ZrTiSnS6 (Cm) by r2SCAN+rVV10 -> orientationally averaged effective hole mass (harmonic average) 0.940 m0
BaMg2AgSi (I4mm) by PET-OMAD-S (machine-learned potential) -> C44 26.11 GPa, Hill-averaged Poisson ratio 0.265, longitudinal acoustic velocity (polycrystalline average) 4.149 km s⁻¹, polycrystalline transverse sound velocity 2.347 km s⁻¹, Debye temperature ΘD from the average sound velocity 267.5 K
Sn2PbSi (R3m), on the lattice of Sn2GeSi by DFT (PBEsol) -> electronic DOS in a window of about ±0.2 eV centered on the Fermi energy 0.207 states/eV per atom
cubic AuCu3N (Pm-3m) by DFT (PBEsol) -> lowest ω_opt(Γ) (< 0 if imaginary) 117.7 cm-1, electron-phonon coupling parameter 0.252, electron mean free path λ (300 K) 11.35 nm
tetragonal ordered Cd0.25Hg0.25Zn0.5Te (P-42m) by Stillinger-Weber (force field) -> C44 19.74 GPa, Hill-averaged Poisson ratio 0.329, longitudinal acoustic velocity (polycrystalline average) 3.352 km s⁻¹, polycrystalline transverse sound velocity 1.692 km s⁻¹, Debye temperature ΘD from the average sound velocity 179.8 K
triclinic ordered Zn0.5Cd0.5AlCl4 (P1) by SevenNet-l3i5+D3(BJ) (machine-learned potential) -> lowest ω_opt(Γ) (< 0 if imaginary) 32.33 cm-1
tetragonal Al5CoLa (P4/mmm), at 6 GPa by r2SCAN+rVV10 -> electronic DOS in a window of about ±0.2 eV centered on the Fermi energy 0.246 states/eV per atom
W2CoIr3 (R-3m) by r2SCAN meta-GGA (remark: not the ground state) -> electronic DOS in a window of about ±0.2 eV centered on the Fermi energy 1.019 states/eV per atom, spin polarization P close to the Fermi level -39.54 %, highest spin magnetic moment among all atomic sites 1.673 Bohr magnetons